We ran r2SCAN+rVV10 on one H2O molecule in SiO₂ (amorphous) (at one cell's bottleneck, in a ring of 8 Si and 8 O atoms, centred 2.16 Å from the nearest atom of the undisturbed glass, closest contact H to O 2.00 Å, at the transition state) (remark: a learned potential made the glass) and found that its Bader charge of the molecule is 0.00 e, its longest bond length in the molecule is 0.965 Å, its largest displacement of an atom of the glass is 0.43 Å and its strain energy of the glass is 0.46 eV.
We ran HSE06 on r2SCAN geometries on an O atom (bonded to 1 In, 1 Ga and 1 Zn; 2.91 Å from the defect) at interstitial H (charge -1; as a hydroxyl; nearest metals Zn at 2.4 Å, In at 2.5 Å, Zn at 2.5 Å, Zn at 2.9 Å and Ga at 3.1 Å) in low-density non-crystalline InGaZnO₄ (mass density 4.75 g/cm³) (remark: such values missed their lab check; a learned potential made the glass; metals trap two of the electrons, and in HSE06 such forms are almost never as stable as charge +1) and found that its quadrupole coupling C_Q of ¹⁷O is -4.61 MHz.